First-principles data

| crystal | system | method | remark | magnetic moment within the departing fragment's atomic spheres at 10.3 fs [μ_B] | magnetic moment within the departing fragment's atomic spheres at 19.3 fs [μ_B] | magnetic moment within the departing fragment's atomic spheres at 29.8 fs [μ_B] | magnetic moment within the departing fragment's atomic spheres at 40.3 fs [μ_B] | magnetic moment within the departing fragment's atomic spheres at 52.3 fs [μ_B] | magnetic moment within the departing fragment's atomic spheres at 65.8 fs [μ_B] |
|---|---|---|---|---|---|---|---|---|---|
| a-HfO₂ with 6.7 OH nm⁻² | recoil ejection of Hf from the surface, kick along the outward normal to the Hf atom, which has 7 Hf-O bonds to the surface and lies 4.27 Å below the highest atom, 1.19 nm² cell at 0 K, one trajectory after a recoil of 27.55 eV, the departing fragment being the kicked atoms with any ligands that hung on them, less any that have broken away | r2SCAN molecular dynamics | a learned potential made the glass | 0.00 | 0.00 | 0.00 | 0.00 | 0.00 | 0.00 |